## a-InGaZnO4 at a low density of 4.75 g/cm³, O atom (bonded to 1 In and 2 Zn; 3.29 Å from the defect) at an O vacancy holding two H (charge 0; as two H on metals; the missing O was bonded to 2 In and 1 Ga; nearest metals Ga at 1.9 Å, In at 2.3 Å, In at 2.3 Å, In at 3.5 Å and Zn at 4.0 Å)
HSE06 on r²SCAN geometries results
remark: such values missed their lab check; a learned potential made the glass
¹⁷O quadrupole coupling constant (C_Q): 3.10 MHz